{"formula": "slab model of the tetragonal ZrO2 (001) surface (P42/nmc, free-standing, 6 cation layers)", "case": "indexed on a 3.6 × 3.6 × 5.2 Å cell, at +3% biaxial strain, bare, held to its symmetry", "xc": "r2SCAN+rVV10", "remark": "not checked against measurements; keeps its phase only while its symmetry is held", "eff. coordination no., cation layer 1 from the surface, avg. of both faces": 4.5, "eff. coordination no., cation layer 2 from the surface, avg. of both faces": 5.5, "eff. coordination no., cation layer 3 from the surface, avg. of both faces": 6.0}
{"formula": "vacuum-separated HfO2 (-101) slab containing 8 cation layers and constructed from the monoclinic structure (space group P21/c)", "case": "with 2 × (O replaced by 2 F) on each face per 35 Å² cell", "xc": "r2SCAN+rVV10", "remark": "not checked against measurements", "eff. coordination no., cation layer 1 from the surface, avg. of both faces": 5.8, "eff. coordination no., cation layer 2 from the surface, avg. of both faces": 6.7, "eff. coordination no., cation layer 3 from the surface, avg. of both faces": 6.7, "eff. coordination no., cation layer 4 from the surface, avg. of both faces": 6.7}
{"formula": "vacuum-separated Hf0.5Zr0.5O2 (100) slab containing 6 cation layers and constructed from the monoclinic structure (space group P21/c)", "case": "Hf and Zr in alternate planes, with 1 × (O added as a peroxide) on each face per 27 Å² cell", "xc": "r2SCAN+rVV10", "remark": "not checked against measurements", "ECoN in cation layer 1 (numbered from the side with the higher vacuum level)": 5.9, "ECoN in cation layer 2 (numbered from the side with the higher vacuum level)": 6.7, "ECoN in cation layer 3 (numbered from the side with the higher vacuum level)": 6.8, "ECoN in cation layer 4 (numbered from the side with the higher vacuum level)": 6.8, "ECoN in cation layer 5 (numbered from the side with the higher vacuum level)": 6.7, "ECoN in cation layer 6 (numbered from the side with the higher vacuum level)": 6.2}